Computed values

LAK on r²SCAN geometries gives an O atom (bonded to 4 In; 3.49 Å from the defect) at an O vacancy (charge +2; the missing O was bonded to 3 In and 1 Zn; nearest metals Zn at 2.3 Å, In at 2.3 Å, In at 2.4 Å, In at 2.7 Å and Zn at 3.1 Å) in amorphous In-Ga-Zn oxide (In:Ga:Zn = 10:1:1) (remark: such values missed their lab check; a learned potential made the glass) a quadrupole coupling C_Q of ¹⁷O of 0.87 MHz.
HSE06 on r²SCAN geometries gives an O atom (bonded to 3 Ga; to 2 In and 1 Ga without the defect; 2.61 Å from the defect) at interstitial H (charge -1; as a hydroxyl; nearest metals Ga at 2.4 Å, Ga at 2.5 Å, In at 2.6 Å, Ga at 2.7 Å and In at 2.9 Å) in amorphous In-Ga-Zn-O (In:Ga:Zn = 1:4:1) (remark: such values missed their lab check; a learned potential made the glass; metals trap two of the electrons, and in HSE06 such forms are almost never as stable as charge +1; includes a lasting rearrangement of the glass) a quadrupole coupling C_Q of ¹⁷O of 5.51 MHz.